Computed values

r²SCAN predicts that an In atom (bonded to 5 O; 3.65 Å from the defect) at an O vacancy (charge 0; the missing O was bonded to 3 In; nearest metals In at 1.9 Å, In at 2.0 Å, In at 3.0 Å, Zn at 3.3 Å and In at 3.6 Å) in low-density amorphous InGaZnO4 (4.75 g/cm³) (remark: such values missed their lab check, which had only other elements; a learned potential made the glass) has a quadrupole coupling C_Q of ¹¹⁵In of 271 MHz and a field-gradient asymmetry η of 0.49.